{"compound": "Hf2Ti2CN", "space_group": "Cmmm, no. 65", "system": "(010) facet, slab thickness = 7.6 Å", "method": "DFT-PBE", "mean nearest-neighbour (NN) spacing [Å]": 2.154, "film thickness (nucleus to nucleus) [Å]": 6.754, "minimum atomic pair distance r_min [Å]": 2.111}
{"compound": "zincblende AlAs", "space_group": "F-43m, no. 216", "system": "(110) facet, slab thickness = 12.2 Å", "method": "DFT-PBE", "mean nearest-neighbour (NN) spacing [Å]": 2.463, "film thickness (nucleus to nucleus) [Å]": 10.60, "minimum atomic pair distance r_min [Å]": 2.446}
{"compound": "Pb6S5Se", "space_group": "P2/m, no. 10", "system": "(110) facet, slab thickness = 7.4 Å", "method": "DFT-PBE", "mean nearest-neighbour (NN) spacing [Å]": 2.739, "film thickness (nucleus to nucleus) [Å]": 6.225, "minimum atomic pair distance r_min [Å]": 2.694}
{"compound": "AgCuSn", "system": "(001) thin film, t ≈ 13 Å, outermost Sn atoms replaced with In", "method": "DFT-PBEsol", "mean nearest-neighbour (NN) spacing [Å]": 2.687, "distance between the outermost atomic planes [Å]": 11.21, "substituent–host nearest-neighbor distance in the film [Å]": 2.845}
{"compound": "PtGeSe", "space_group": "Pca21, no. 29", "system": "(100) facet, slab thickness = 6.0 Å", "method": "DFT-PBEsol", "mean nearest-neighbour (NN) spacing [Å]": 2.402, "film thickness (nucleus to nucleus) [Å]": 4.359, "minimum atomic pair distance r_min [Å]": 2.400}
{"compound": "BiGaO3", "space_group": "C2/m", "system": "(001) surface, 6.9 Å film", "method": "DFT-PBE", "mean nearest-neighbour (NN) spacing [Å]": 2.054, "film thickness (nucleus to nucleus) [Å]": 4.339, "minimum atomic pair distance r_min [Å]": 1.969}
{"compound": "CaHfO2F2", "space_group": "R3m, no. 160", "system": "(11-20) facet, slab thickness = 7.4 Å", "method": "DFT-PBE", "mean nearest-neighbour (NN) spacing [Å]": 2.091, "film thickness (nucleus to nucleus) [Å]": 6.570, "minimum atomic pair distance r_min [Å]": 1.960}
{"compound": "GdZnSi", "space_group": "P-6m2, no. 187", "system": "(11-20) facet, slab thickness = 10.2 Å", "method": "DFT-PBEsol", "mean nearest-neighbour (NN) spacing [Å]": 2.581, "film thickness (nucleus to nucleus) [Å]": 8.320, "minimum atomic pair distance r_min [Å]": 2.340}
{"compound": "ordered Zr0.5Ti0.5O2", "space_group": "P21212, no. 18", "system": "(010) facet, slab thickness = 7.7 Å", "method": "DFT-PBE", "mean nearest-neighbour (NN) spacing [Å]": 1.927, "film thickness (nucleus to nucleus) [Å]": 6.725, "minimum atomic pair distance r_min [Å]": 1.817}
{"compound": "GeSSe", "space_group": "P3m1, no. 156", "system": "two-dimensional crystal, 1L nanosheet", "method": "r²SCAN+D3(BJ)", "mean nearest-neighbour (NN) spacing [Å]": 2.465, "distance between the outermost atomic planes [Å]": 2.869, "lattice parameter a [Å]": 3.500}
{"compound": "CaAgP", "space_group": "P-62m, no. 189", "system": "(10-10) facet, slab thickness = 6.1 Å", "method": "DFT-PBE", "mean nearest-neighbour (NN) spacing [Å]": 2.687, "film thickness (nucleus to nucleus) [Å]": 4.931, "minimum atomic pair distance r_min [Å]": 2.573}
{"compound": "ordered Mg0.5Zn0.5O", "space_group": "P4/mmm, no. 123", "system": "(110) facet, slab thickness = 6.4 Å", "method": "DFT-PBEsol", "mean nearest-neighbour (NN) spacing [Å]": 2.107, "film thickness (nucleus to nucleus) [Å]": 4.343, "minimum atomic pair distance r_min [Å]": 2.085}
{"compound": "ordered In0.5Al0.5Sb", "space_group": "Cm, no. 8", "system": "(010) facet, slab thickness = 8.6 Å", "method": "DFT-PBE", "mean nearest-neighbour (NN) spacing [Å]": 2.819, "film thickness (nucleus to nucleus) [Å]": 6.407, "minimum atomic pair distance r_min [Å]": 2.714}
{"compound": "Sr2CN2Cl2", "space_group": "C2/m", "system": "(100) surface, 14.3 Å film", "method": "DFT-PBEsol", "mean nearest-neighbour (NN) spacing [Å]": 2.056, "film thickness (nucleus to nucleus) [Å]": 12.17, "minimum atomic pair distance r_min [Å]": 1.236}
{"compound": "chalcopyrite GaP0.5As0.5", "system": "(110) facet, slab thickness = 17.7 Å", "method": "DFT-PBEsol", "mean nearest-neighbour (NN) spacing [Å]": 2.370, "film thickness (nucleus to nucleus) [Å]": 16.21, "minimum atomic pair distance r_min [Å]": 2.318}
{"compound": "rocksalt SrSe", "space_group": "Fm-3m, no. 225", "system": "(110) facet, slab thickness = 11.0 Å", "method": "DFT-PBEsol", "mean nearest-neighbour (NN) spacing [Å]": 3.032, "film thickness (nucleus to nucleus) [Å]": 8.775, "minimum atomic pair distance r_min [Å]": 2.982}